Calculated properties

| formula | space group | method | remark | result |
|---|---|---|---|---|
| HfOHI | R-3m, #166 | MACE-MPA-0+D3(BJ) (machine-learned potential) | - | shear modulus (Hill average) 26.78 GPa; Young's modulus (Hill average) 68.03 GPa; elastic constant C11 185.2 GPa; elastic constant C12 84.43 GPa; elastic constant C13 4.49 GPa; elastic constant C33 39.76 GPa |
| BaSrLu2Se6 | Cm, #8 | MACE-MPA-0+D3(BJ) (machine-learned potential) | - | shear modulus (Hill average) 13.67 GPa; Young's modulus (Hill average) 35.66 GPa; Poisson's ratio (Hill average) 0.304; longitudinal speed of sound in a polycrystal 2.883 km/s; transverse speed of sound in a polycrystal 1.529 km/s; elastic Debye temperature 164.1 K |
| Mo3P | Pm-3n | DFT-PBEsol | - | shear modulus (Hill average) 100.6 GPa; Young's modulus (Hill average) 268.6 GPa; elastic constant C11 436.7 GPa; elastic constant C12 188.6 GPa; elastic constant C44 87.41 GPa; Poisson's ratio (Hill average) 0.335 |
| Pt2CuGa | Pmmm | MACE-MPA-0 (machine-learned potential) | - | shear modulus (Hill average) 54.00 GPa; Young's modulus (Hill average) 148.0 GPa; Poisson's ratio (Hill average) 0.371; longitudinal speed of sound in a polycrystal 4.154 km/s; transverse speed of sound in a polycrystal 1.883 km/s; elastic Debye temperature 260.6 K |
| K2Tl3InBr6 | C2 | PET-OMat-S (machine-learned potential) | - | shear modulus (Hill average) 6.63 GPa; Young's modulus (Hill average) 17.30 GPa; highest zone-centre vibration of the computed cell 110.7 cm⁻¹; energy of mixing from KTl2Br3 and KIn2Br3 in the Immm structure -0.028 meV/atom; Poisson's ratio (Hill average) 0.304; longitudinal speed of sound in a polycrystal 2.252 km/s |
| PbSi3CGe3 | R3m, #160 | MACE-MPA-0 (machine-learned potential) | - | shear modulus (Hill average) 30.57 GPa; Young's modulus (Hill average) 80.07 GPa; elastic constant C11 115.1 GPa; elastic constant C12 48.87 GPa; elastic constant C13 42.96 GPa; elastic constant C33 131.5 GPa |
| Ge2S3Se | Pm, #6 | rVV10 | - | shear modulus (Hill average) 20.12 GPa; Young's modulus (Hill average) 51.58 GPa; Poisson's ratio (Hill average) 0.282 |
| AgCuAl4 | P4/mcc, #124 | PET-MAD-S 1.6 (machine-learned potential) | - | shear modulus (Hill average) 13.00 GPa; Young's modulus (Hill average) 37.42 GPa; elastic constant C11 141.8 GPa; elastic constant C12 93.74 GPa; elastic constant C13 69.22 GPa; elastic constant C33 176.1 GPa |
| Hf2TiRh3Ni2B | Amm2, #38 | MACE-MPA-0 (machine-learned potential) | - | shear modulus (Hill average) 67.66 GPa; Young's modulus (Hill average) 180.7 GPa; highest zone-centre vibration of the computed cell 447.9 cm⁻¹; energy of mixing from Hf3Rh3Ni2B and Ti3Rh3Ni2B in the P-62m structure 10.67 meV/atom; Poisson's ratio (Hill average) 0.335; longitudinal speed of sound in a polycrystal 4.962 km/s |
| Ta3HfV2C6 | P4mm, #99 | PET-OMat-S (machine-learned potential) | - | shear modulus (Hill average) 178.4 GPa; Young's modulus (Hill average) 442.2 GPa; elastic constant C11 526.9 GPa; elastic constant C12 203.3 GPa; elastic constant C13 129.9 GPa; elastic constant C33 563.2 GPa |
| Cd2Mg3ZnSe6 | P1 | MACE-MPA-0 (machine-learned potential) | - | shear modulus (Hill average) 17.28 GPa; Young's modulus (Hill average) 45.97 GPa; Poisson's ratio (Hill average) 0.331; longitudinal speed of sound in a polycrystal 4.025 km/s; transverse speed of sound in a polycrystal 2.025 km/s; elastic Debye temperature 224.0 K |
| C7Ge4Si | P3m1 | PET-OMat-S (machine-learned potential) | doubtful: the cell is unstable against strain in DFT | shear modulus (Hill average) 42.35 GPa; Young's modulus (Hill average) 113.6 GPa; elastic constant C11 323.0 GPa; elastic constant C12 100.6 GPa; elastic constant C13 8.80 GPa; elastic constant C33 233.3 GPa |
| AgCuZnPbSe4 | I-4 | PET-OMat-S (machine-learned potential) | - | shear modulus (Hill average) 14.53 GPa; Young's modulus (Hill average) 39.63 GPa; elastic constant C11 60.37 GPa; elastic constant C12 43.15 GPa; elastic constant C13 42.33 GPa; elastic constant C33 58.33 GPa |
| MgPt3O6 | Cmmm | PET-OMAD-S (machine-learned potential) | - | shear modulus (Hill average) 82.93 GPa; Young's modulus (Hill average) 219.4 GPa; Poisson's ratio (Hill average) 0.323; longitudinal speed of sound in a polycrystal 5.481 km/s; transverse speed of sound in a polycrystal 2.804 km/s; elastic Debye temperature 419.1 K |
| GaAl4PSb4 | R3m, #160 | MACE-MPA-0 (machine-learned potential) | - | shear modulus (Hill average) 26.35 GPa; Young's modulus (Hill average) 68.49 GPa; elastic constant C11 96.14 GPa; elastic constant C12 39.18 GPa; elastic constant C13 33.58 GPa; elastic constant C33 108.4 GPa |
| LiZn2GaAl | I-4m2 | PET-MAD-S 1.6 (machine-learned potential) | doubtful: the cell is unstable against strain in DFT | shear modulus (Hill average) 26.28 GPa; Young's modulus (Hill average) 68.99 GPa; elastic constant C11 75.20 GPa; elastic constant C12 59.83 GPa; elastic constant C13 35.27 GPa; elastic constant C33 149.3 GPa |
| LaPtBi2 | P4/nmm, #129 | SevenNet-l3i5 (machine-learned potential) | - | shear modulus (Hill average) 14.09 GPa; Young's modulus (Hill average) 39.10 GPa; elastic constant C11 79.41 GPa; elastic constant C12 47.62 GPa; elastic constant C13 47.35 GPa; elastic constant C33 79.24 GPa |
| Zn3S2Te | Imm2, #44 | Stillinger-Weber (force field) | - | shear modulus (Hill average) 35.10 GPa; Young's modulus (Hill average) 92.97 GPa; Poisson's ratio (Hill average) 0.324; longitudinal speed of sound in a polycrystal 5.356 km/s; transverse speed of sound in a polycrystal 2.732 km/s; elastic Debye temperature 321.3 K |
| InAl3P2Sb2 | Cm | PET-OMat-S (machine-learned potential) | - | shear modulus (Hill average) 32.12 GPa; Young's modulus (Hill average) 81.31 GPa; Poisson's ratio (Hill average) 0.266; Vickers hardness (empirical estimate) 4.850 GPa; longitudinal speed of sound in a polycrystal 5.055 km/s; transverse speed of sound in a polycrystal 2.855 km/s |
| Sr2Ca2Pb2P2BiSb | Cm, #8 | DFT-PBEsol | - | shear modulus (Hill average) 8.25 GPa; Young's modulus (Hill average) 22.91 GPa; Poisson's ratio (Hill average) 0.388; longitudinal speed of sound in a polycrystal 2.839 km/s; transverse speed of sound in a polycrystal 1.213 km/s |
| YGaSe2 | R-3m | PET-OMat-S (machine-learned potential) | - | shear modulus (Hill average) 24.18 GPa; Young's modulus (Hill average) 59.77 GPa; elastic constant C11 72.75 GPa; elastic constant C12 19.37 GPa; elastic constant C13 24.02 GPa; elastic constant C33 59.55 GPa |
| Zn4SSe2Te | R3m, #160 | PET-OMat-S (machine-learned potential) | - | shear modulus (Hill average) 26.40 GPa; Young's modulus (Hill average) 68.02 GPa; elastic constant C11 93.90 GPa; elastic constant C12 34.62 GPa; elastic constant C13 30.20 GPa; elastic constant C33 104.3 GPa |
| In5P3Sb2 | R3m, #160 | DFT-PBEsol | - | shear modulus (Hill average) 23.99 GPa; Young's modulus (Hill average) 62.65 GPa; elastic constant C11 88.78 GPa; elastic constant C12 39.11 GPa; elastic constant C13 31.40 GPa; elastic constant C33 102.9 GPa |
| V2Cu3Pd3 | C222 | MACE-MPA-0 (machine-learned potential) | not the ground state | shear modulus (Hill average) 68.69 GPa; Young's modulus (Hill average) 179.1 GPa; highest zone-centre vibration of the computed cell 216.3 cm⁻¹; Poisson's ratio (Hill average) 0.304; longitudinal speed of sound in a polycrystal 5.135 km/s; transverse speed of sound in a polycrystal 2.725 km/s |